a-Si3N4 slab terminated by NH2 (4.3 nm⁻²) and NH (4.3 nm⁻²), reaction BuSH → SBu* + H* (by S-H scission, opening one of the surface's Si-N bonds; BuSH = butanethiol), at a gas pressure of 10 Pa, in a 1.16 nm² simulation cell by transition-state theory on ωB97M-V//r2SCAN+rVV10 (remark: r2SCAN+rVV10 missed its lab check on sticking probabilities; its edge-sharing tetrahedra may be unusually reactive; one patch of a glass that a learned potential made; the slab has a lower form; with estimated vibrations) -> log10 of the rate constant from the adsorbed state in s⁻¹ at 250 °C 3.9
pristine Ru(0001), reaction [C4H9S]* + RuCpEt(CO)2 → Et* + [C4H9S]Ru(C5H5)(CO)2 (RuCpEt(CO)2 = dicarbonyl(cyclopentadienyl)(ethyl)ruthenium) at a full inhibitor layer of butanethiol (bound by BuSH → C4H9S* + ½ H2; 5.7 per nm²), at a gas pressure of 10 Pa, in a 1.57 nm² simulation cell by transition-state theory on optB88-vdW//r2SCAN+rVV10 (remark: not checked against measurements; from a constrained structure, not a true saddle; with estimated vibrations) -> log10 of the rate constant from the adsorbed state in s⁻¹ at 250 °C -45.9
pristine W(110), reaction [C4H11O3P]* + Ru(tmm)(CO)3 → [C4H11O3P]Ru(tmm)(CO)2* + CO (Ru(tmm)(CO)3 = tricarbonyl(trimethylenemethane)ruthenium) at a full inhibitor layer of butylphosphonic acid (bound by BuPO3H2 → PC4H10O3* + ½ H2; 5.4 per nm²), less one molecule per cell,, at a gas pressure of 10 Pa, in a 1.48 nm² simulation cell by transition-state theory on rev-vdW-DF2//r2SCAN+rVV10 (remark: not checked against measurements; a structure isn't fully relaxed; from a constrained structure, not a true saddle; the reference layer relaxed to a lower form; with estimated vibrations) -> log10 of the rate constant from the adsorbed state in s⁻¹ at 250 °C -27.4
amorphous Al2O3 with 7.2 OH per nm², reaction [C2H3O2]* + WF6 → F* + [C2H3O2]WF5* at a full inhibitor layer of acetic acid (bound by AcOH + OH* → C2H3O2* + H2O; 5.4 per nm²), less one molecule per cell,, 1.11 nm² cell, gas at 10 Pa by transition-state theory on ωB97M-V//r2SCAN+rVV10 (remark: not checked against measurements; one patch of a glass that a learned potential made; the reference layer relaxed to a lower form; the slab has a lower form; with estimated vibrations) -> log10 of the rate constant from the adsorbed state in s⁻¹ at 400 °C 5.7
pristine Co(0001), reaction Hacac → acac* + H* (by O-H scission; Hacac = acetylacetone (enol)), at a gas pressure of 10 Pa, in a 0.84 nm² simulation cell by transition-state theory on optB88-vdW//r2SCAN+rVV10 (remark: r2SCAN+rVV10 missed its lab check on sticking probabilities; with estimated vibrations) -> log10 of the rate constant from the adsorbed state in s⁻¹ at 250 °C 8.2
amorphous SiO2 with a methylated surface, used as a model of SiOCH, having 2.8 Si-CH3 and 1.4 OH per square nanometer, reaction tBuCOOH → C5H10O2(CH3)* (in which the surface's Si-C bond parts, with what it took from the surface in brackets; tBuCOOH = pivalic acid), at a gas pressure of 10 Pa, in a 1.45 nm² simulation cell by transition-state theory on rev-vdW-DF2//r2SCAN+rVV10 (remark: this method missed its lab check on sticking probabilities; one patch of a glass that a learned potential made; the slab may have a lower form; with estimated vibrations) -> log10 of the rate constant from the adsorbed state in s⁻¹ at 250 °C -19.2
pristine Mo(110), reaction Mo(NtBu)2(NMe2)2 → Mo(NtBu)(NMe2)2* + NtBu* (Mo(NtBu)2(NMe2)2 = bis(tert-butylimido)bis(dimethylamido)molybdenum) at a full inhibitor layer of butanal (bound by butanal → C4H7O* + ½ H2; 5.9 per nm²), at a gas pressure of 10 Pa, in a 1.54 nm² simulation cell by transition-state theory on rev-vdW-DF2//r2SCAN+rVV10 (remark: not checked against measurements; a structure isn't fully relaxed; a surface atom is drawn up, over an unknown barrier; from a constrained structure, not a true saddle; its electronic state is in doubt; the inhibitors move aside, over an unknown barrier; with estimated vibrations) -> log10 of the rate constant from the adsorbed state in s⁻¹ at 250 °C -50.7
pristine Cu(111), reaction Ru(tmm)(CO)3 → Ru(CO)3* + tmm* (Ru(tmm)(CO)3 = tricarbonyl(trimethylenemethane)ruthenium) at a full inhibitor layer of 1-octanethiol (bound by OctSH → C8H17S* + ½ H2; 6.1 per nm²), less one molecule per cell,, at a gas pressure of 10 Pa, in a 1.48 nm² simulation cell by transition-state theory on optB88-vdW//r2SCAN+rVV10 (remark: not checked against measurements; from a constrained structure, not a true saddle; the inhibitors move aside, over an unknown barrier; with estimated vibrations) -> log10 of the rate constant from the adsorbed state in s⁻¹ at 250 °C -23.1